Ti2Ta2NbWCo2 (P-4m2), 2 + 2 superlattice by PBEsol → mean atomic volume 14.8 Å3/atom